alpha-GeTe (R3m), +1.5% shear strain between [0001] and [1-100] / DFT-HSE06 / calculated minimum direct energy gap: 1.026 eV / energy relative to the unstrained structure: 0.625 meV per atom / tangential stress: 0.484 GPa
RbSe2Y (R3m, No. 160) / SCAN0 / calculated minimum direct energy gap: 4.505 eV
ordered ZnS0.6Te0.4 (I-4m2, No. 119) / DFT-r2SCAN / calculated minimum direct energy gap: 1.596 eV
S2Se3TeZn6 (P1, No. 1) / DFT-HSE06 / calculated minimum direct energy gap: 2.451 eV